orthorhombic HfZr2SnO8 (Pmm2, no. 25) (at the lattice parameters of HfZr2TiO8) was studied in hybrid DFT (HSE06), where its calculated minimum direct band gap equals 4.196 eV.